crystal	space group	case	theory	remark	result
m-ZrO2	-	chlorine-yttrium pair (Cl_O–Y_Zr), charge -1, spin 1/2, on the O site with 3 Zr at a mean 2.09 Å, about C1 symmetry, nucleus: Zr with 7 O at 2.06 to 2.29 Å, 5.56 Å from the atom with the most spin	r2SCAN on HSE06 geometries	not checked against measurements	⁹¹Zr quadrupole coupling constant CQ -25.4 MHz
HfZrO4	Pc	La on Hf's site next to interstitial H, polar orthorhombic phase, Hf and Zr in alternate (001) planes, charge -1, spin 1/2, about C1 symmetry, nucleus: Zr with 7 O at 2.03 to 2.30 Å, 3.53 Å from the atom with the most spin	hybrid DFT (HSE06)	not checked against measurements; this charge is never the stable one; the sign means little, as η is near 1	⁹¹Zr quadrupole coupling constant CQ 21.8 MHz; EFG asymmetry (Vxx − Vyy)/Vzz 0.99
zircon-type ZrSiO4	-	oxygen divacancy (Vac_O–Vac_O), charge -3, spin 1/2, about C1 symmetry, nucleus: Zr with 6 O at 2.20 to 2.68 Å and 1 Zr at 3.09 Å, with the most spin	PBEsol on HSE06 geometries	not checked against measurements	⁹¹Zr quadrupole coupling constant CQ 21.4 MHz
baddeleyite-type HfO2	-	aluminum-zirconium pair (Al_Hf–Zr_Hf), charge 0, spin 1/2, about C1 symmetry, nucleus: Zr with 7 O at 2.05 to 2.42 Å, part of the defect, 4.75 Å from the atom with the most spin	DD-PBE0 on HSE06 geometries	a lower, rearranged state exists	⁹¹Zr quadrupole coupling constant CQ -37.6 MHz; Voronoi spin population of the atom 0.000 electrons